Task: estimate the hybrid DFT (HSE06) result for a C atom (bonded to 3 Si at 1.78 to 1.79 Å; 0.0 Å from the defect's centre; 0.7 Å into the 4H-SiC from the interface) at a C dangling bond (backed by three Si) (charge -1; 0.7 Å into the 4H-SiC from the interface) in a stack of nitrided 4H-SiC(11-20)/SiO2 stack (remark: one small model of the interface).
Answer: ground-state intrinsic atomic orbital (IAO) charge on the carbon atom -1.25 e